Simulation summary

| Formula | System | Method | Pairing energy (Fermi energy at the valence band edge, energy released on pairing) [eV] | Pairing energy (Fermi energy at mid-gap, energy released on pairing) [eV] | Pairing energy (Fermi energy at the conduction band edge, energy released on pairing) [eV] | Pairing energy (neutral defects, energy released on pairing) [eV] |
|---|---|---|---|---|---|---|
| GaN | sulfur-phosphorus pair (S<sub>N</sub>–P<sub>N</sub>) | DFT-HSE06 | -0.19 | -0.03 | -0.03 | -0.03 |